| Crystal | System | Theory | Remark | Result |
|---|---|---|---|---|
| OH-terminated amorphous Al2O3 (7.2 OH nm⁻²) | reaction O-H* + GeH4 → O-GeH3* + H2, lateral cell area: 1.11 nm² | r²SCAN+rVV10 | one patch of a glass that a learned potential made; other bonds change too; the slab has a lower form | length of the Ge-O bond created by the reaction, measured in the product 1.79 Å |
| methylated amorphous SiO2 (a model of SiOCH), with 2.8 Si-CH3 and 1.4 OH per nm² | reaction O-H* + Ge2H6 → O-GeH2(GeH3)* + H2, 1.45 nm² cell | r²SCAN+rVV10 | one patch of a glass that a learned potential made; the slab may have a lower form | length of the Ge-O bond created by the reaction, measured in the product 1.79 Å |
| Si0.5Ge0.5(100)-(2×1), with one H on each dimer atom | etch step (*Si)2(*SiH)Ge(OH) + H2O(g) + H2O(g) → (*Si)(*SiH)Ge(OH)2 + *SiH + H2O(g) (H2O breaking the Ge-Si back bond, with a second H2O as the proton's relay), at the Ge that starts bonded to O at 1.81, Si at 2.40, Si at 2.41 and Si at 2.46 Å, whose 2.41 Å bond breaks, 1.22 nm² cell | r²SCAN+rVV10 | one random arrangement of the alloy | Ge–O distance of the newly created bond at the product geometry 1.80 Å; Si–H distance of the newly created bond at the product geometry 1.48 Å |
| Ge(100)(2×1)-H, one H atop each dimer atom | etch step (*Ge)2(*GeH)GeH + N2O(g) → (*Ge)(*GeH)GeH-O-*Ge + N2(g) (N2O inserting O into the Ge-Ge back bond), lateral cell area of 1.28 nm² | r²SCAN+rVV10 | other bonds change too | length of the new Ge-O bond in the product (shorter of two) 1.78 Å; length of the new Ge-O bond in the product (longer of two) 1.79 Å |